crystal & symmetry & case & functional & result \\
\hline
Pd$_3$Au$_4$Bi & I4/mmm & - & HSE06 hybrid DFT & density of states within about 0.4 eV of the Fermi energy 0.308 states/eV per atom \\
Mn$_3$Cu$_3$Se$_8$ & R-3m & neutral Cu vacancy (6-fold site), 28-atom cell & DFT (PBEsol) & density of states within about 0.4 eV of the Fermi energy 0.584 states/eV per atom; spin polarization near the Fermi level 0.88 %; cell spin magnetic moment 15.12 Bohr magnetons; largest on-site spin moment 2.655 Bohr magnetons \\